Computed values

Calculations on the Si_Ga-v_Ga associate in gallium mononitride (charge -2) with r²SCAN (remark: such values missed their lab check, which had only other elements) yield an initial-state ΔE_B(Ga 2p) w.r.t. perfect crystal (avg. of 2 atoms at r = 2.7 Å from defect center, lower-valued of 2 site types at this r) of -0.90 eV, a mean Ga 2p BE shift vs. defect-free bulk in the initial-state approximation (2 atoms 2.7 Å from the defect centre, higher-valued of 2 groups at this distance) of -0.80 eV, an initial-state Ga 2p core-level shift (CLS) in binding energy vs. pristine bulk, mean over 2 atoms 3.5 Å from the defect centre of -1.10 eV, an initial-state ΔE_B(Ga 2p) w.r.t. perfect crystal (avg. of 3 atoms at r = 4.2 Å from defect center, lower-valued of 2 site types at this r) of -1.10 eV, a Ga 2p BE shift vs. defect-free bulk in the initial-state approximation (single atom 4.2 Å from the defect centre, higher-valued of 2 environments at this distance) of -0.31 eV and a ΔE_B(Ga 2p) w.r.t. perfect bulk (initial-state approx., 1 atom, 4.7 Å from defect center) of -1.11 eV.